Computed values

| Compound | Space group | Functional | Energy of mixing ΔE_mix (reference states: ScRhTe and YRhTe, both in space group F-43m) [meV atom⁻¹] |
|---|---|---|---|
| YScRh2Te2 | P-4m2 | DFT-PBEsol | 9.644 |